Zr3Sc3Sn2 (space group Fmmm)
functional: r2SCAN
volume: 22.4 Å³/atom

Pd2SiGeSe6 (space group Cm)
functional: mTASK
onset of strong absorption (10 per μm): 2.227 eV
reflectance at 589 nm: 30.62 %
refractive index at 589 nm: 3.459
extinction coefficient at 589 nm: 0.244
refractive index at 193 nm: 2.397
extinction coefficient at 193 nm: 1.332

MgTl2MnF6 (space group Fm-3m), Cl dopant on a F site (ClF), 1 out of 18
functional: r²SCAN+rVV10
substitution energy: 2.63 eV

RbK2P (space group Fm-3m)
functional: PBEsol
bulk modulus: 17 GPa

(100) Hf4Rh3Zn surface (space group I4/mmm), thickness t = 6.9 Å
functional: SevenNet-l3i5 (machine-learned potential)
remark: doubtful: the cells may differ in a second way, such as a distortion that only some of them made, so their differences needn't come from the stated change
surface energy: 1.13 J/m2

PtCu3 (space group I4/mmm)
functional: LDA
density of states within about 0.2 eV of the Fermi level: 0.332 states/eV per atom
mean Fermi velocity: 7.325 10⁵ m/s

Zr3Ta5C8 (space group C2/m), neutral Ta vacancy defect (VTa) (site 3 of 3), 48 atoms per supercell
functional: r²SCAN+SOC
density of states within about 0.4 eV of the Fermi level: 0.259 states/eV per atom

CaZn2GaAl, (100) film, t_film ≈ 10 Å, surface ∥ parent {100}_tet, Sn replacing the outermost Al
functional: r2SCAN
work function: 4.02 eV